Simulation summary

tetragonal germania, As(O) defect by DD-RSH-CAM → nearest-neighbour distance dNN of As (neighbour: Ge), charge -1 2.19 Å, off-center displacement of As (charge state -1) 0.63 Å
β-Si3N4(0001) slab terminated by 6.0 NH2 and 6.0 NH per square nanometer of surface, surface N atom (bonded to 2 H and Si, and to In of the adsorbate; donating an H bond to N; level with the adsorbate-free surface's top heavy atom) beside the adsorbed product of the step N-H* + InMe3 → N-InMe2* + CH4, θ = 0.67 nm⁻² by r2SCAN on r2SCAN+rVV10 geometries (remark: the product may have lower forms) → net Bader charge of the nitrogen atom in the ground state -1.59 e, Bader charge on core-ionised N, counting the hole's positive charge -1.43 e
polar orthorhombic (Pca21) Hf0.5Zr0.5O2 with B on 12.5% of the cation sites and compensating vacancies on 3.12% of the O sites, stress-free, one quasi-random Hf14Zr14B4O62 cell by r2SCAN+rVV10 → direction-averaged clamped-strain static permittivity 22.1, static k value along the long a-axis at fixed strain 18.6, clamped static relative permittivity along b 22.2, clamped static relative permittivity along the polar axis c 25.6
the reaction CH2* → CH* + H* on Al/Co-terminated CoAl(110) by rev-vdW-DF2 (remark: not checked against measurements) → energy change of the surface reaction, each species adsorbed on its own -0.65 eV
SiO2 layer on Si0.75Ge0.25(110) strained to match silicon in-plane, Si dangling bond (backed by three Si, a centre of the Pb family) near the interface, 0.9 Å into the Si0.75Ge0.25 from interface 1, total charge 0, reaction: Si• + HCl → Si-Cl + H by DFT-HSE06 (remark: one path at one site in one model; the released atom ends up bonded, not free; not checked against measurements) → Ea (forward) 0.27 eV
FeSi-type ruthenium monosilicide, Br(Si) defect, under the most favourable growth conditions for the dopant, Δμ_Br = -1.08 eV and Δμ_Si = -1.32 eV relative to the elemental phases by r2SCAN with HSE06 band edges (remark: an unsure finite-size correction; the defect may not keep this charge in a larger cell; not checked against measurements) → formation energy at the VBM for charge state +3 4.92 eV
isolated slab with 12 metal-atom layers built from bulk ferroelectric Pca21 HfO2 in the (011) orientation, spontaneous polarization along c, positive termination takes up 1 OH⁻ and negative termination 1 H⁺, both per 37 Å² by r2SCAN+rVV10 (remark: not checked against measurements) → bulk-referenced out-of-plane strain between cation planes 1 and 2 (labeled from the face with positive bound polarization charge) -22.2 %, bulk-referenced out-of-plane strain between cation planes 2 and 3 (labeled from the face with positive bound polarization charge) 10.7 %, bulk-referenced out-of-plane strain between cation planes 3 and 4 (labeled from the face with positive bound polarization charge) -2.9 %, bulk-referenced out-of-plane strain between cation planes 4 and 5 (labeled from the face with positive bound polarization charge) 1.7 %, bulk-referenced out-of-plane strain between cation planes 5 and 6 (labeled from the face with positive bound polarization charge) -0.9 %, bulk-referenced out-of-plane strain between cation planes 6 and 7 (labeled from the face with positive bound polarization charge) 0.4 %
amorphous InGaZnO4 (cooled at 270 K/ps), O atom (bonded to 2 Ga; 3.07 Å from the defect) at an O vacancy (charge 0; the missing O was bonded to 2 In and 1 Zn; nearest metals Zn at 1.7 Å, In at 1.8 Å, In at 2.3 Å, Ga at 3.2 Å and Ga at 3.2 Å) by LAK on r2SCAN geometries (remark: such values missed their lab check; a learned potential made the glass) → ¹⁷O QCC (C_Q) 4.39 MHz
orthorhombic titanium disilicide (#70), (011) face, outer planes as cut: Ti2/Si2/Si2/Ti2 at depths of 0.0/1.0/2.0/3.0 Å, axes: 4.8 × 8.3 × 8.5 Å by optB88-vdW//rev-vdW-DF2 (remark: not checked against measurements) → vacuum work function 3.22 eV; vs experiment: TiSi2 (Fddd): work function 3.95 eV
dissociation step *CHNH → *CH + *NH on the (0001) facet of Ti5Si3 terminated by both Si and Ti by r2SCAN+rVV10//rev-vdW-DF2 (remark: not checked against measurements; run without spin, with rev-vdW-DF2's change with spin added; the program warned about an electronic state) → energy change of the surface reaction, each species adsorbed on its own -1.29 eV
gaseous GeBr2I⁺, singlet, cation of: dibromoiodogermyl radical by ωB97X-D3(BJ) → zero-point vibrational energy 0.082 eV
Si-substituted GaN in the rocksalt structure (cation-site occupancy: 18.8% Si, 6.25% compensating vacancies), 0 GPa, Ga36Si9N48 quasirandom supercell, single configuration by HSE06 on r2SCAN+rVV10 geometries (remark: not checked against measurements) → valence-band maximum relative to that of the wurtzite phase, aligned at the anions -0.27 eV, conduction band edge position relative to the wurtzite conduction band edge, aligned at the anions -0.81 eV
H interstitial near the amorphous HfO2/amorphous InGa3Zn2O8 interface, amorphous InGa3Zn2O8 layer, 3.3 Å away from interface 2, bonded to 1 oxygen atom(s) when the charge is +1 and 1 when it is -1 by HISS (remark: one site in one model; one charge is only metastable; includes a wider rearrangement of the stack; the H stays a proton, with its electrons on the stack's own atoms; not converged with the cell's size; a charge may be bound only by the small cell; its depth differs with its charge; the same calculation in HSE06 missed its lab check) → thermodynamic charge-state transition energy (+1/0) measured from the valence band top of amorphous InGa3Zn2O8 5.19 eV
NiAs-type platinum monobismuthide by r2SCAN + Boltzmann transport with electron-phonon scattering (remark: this method missed its lab check) → phonon-limited electrical resistivity along a at 295 K 10.2 micro-ohm cm, ρc(295 K), phonon-limited 15.0 micro-ohm cm, phonon-limited ρ (295 K, from direction-averaged σ) 11.4 micro-ohm cm, phonon-limited electron mean free path at 295 K, calculated as ρλ divided by the phonon-limited resistivity 8.65 nm
epsilon-Au3In, axes labelled so that a is shorter than b by DFT-HSE06 (remark: not checked against measurements) → ρ₀λ product along a (constant mean free path approximation) 8.50 ×10⁻¹⁶ Ω m², b-axis ρ₀λ figure of merit in the constant-mean-free-path approximation 9.29 ×10⁻¹⁶ Ω m², product of bulk resistivity and electron mean free path for current along c, with constant mean free path 10.7 ×10⁻¹⁶ Ω m², directionally averaged resistivity–mean free path product, constant-λ approximation 9.40 ×10⁻¹⁶ Ω m²
entrance-channel complex of the gas-phase Co(CO)3 + CH3CH2I → Co(C2H5)I(CO)3 oxidative addition, multiplicity = 2 by r2SCAN-D4//ωB97X-D3(BJ) (remark: not checked against measurements) → ΔH_298 with respect to the isolated reactants -78.2 kJ/mol